First-principles data

Compound; Symmetry; System; Method; Remark; Result; experimental value
Ca2La2O2S3; C2/m; -; vdW-DF; -; volume 25 Å³/atom; -
Mo2IrNi; Pmmm; -; PBEsol; -; B0 299 GPa; -
Si3C; P-3m1; +2% [11-20] uniaxial strain; CHGNet 0.3.0 (machine-learned potential); "doubtful: it relaxed to a cell whose proportions differ from the given one's by over 8%; without LO-TO splitting"; maximum zone-center phonon frequency (no LO-TO splitting) 693 cm^-1; -
Sc2O3; R-3; -; PBEsol; -; static dielectric constant ε0 19; Sc2O3 (phase not stated): static permittivity 14 (single crystal, 298 K, 50 Hz to 50 kHz)